Simulation summary

The reaction Zn (adatom) + Ga (top layer) → Zn (top layer) + Ga (adatom) (incorporation of an adatom) on clean (110)-oriented GaSb surface (in-plane supercell area 1.58 nm²) was studied in RPBE//r²SCAN+rVV10 (remark: not checked against measurements; includes a rearrangement of the surface), where its reaction energy for incorporation (negative = exothermic) equals -0.17 eV. Within r²SCAN, an In atom (bonded to 5 O; to 6 O without the defect; 2.69 Å from the defect) at an O vacancy (charge +2; the missing O was bonded to 3 In; nearest metals In at 2.3 Å, In at 2.7 Å, In at 2.8 Å, Zn at 2.9 Å and Zn at 3.0 Å) in amorphous indium zinc oxide with an atomic In:Zn ratio of 2:1 (remark: not checked against measurements; a learned potential made the glass; includes a lasting rearrangement of the glass; without the cell's charged background, about 0.2 eV higher per unit of positive charge; with the core hole its sign may differ) is found to have an initial-state indium 1s core-electron binding energy minus its mean value in the film without defects of 0.15 eV and an initial-state In 1s core-level shift (CLS) from the same atom's binding energy in the pristine structure of 0.31 eV.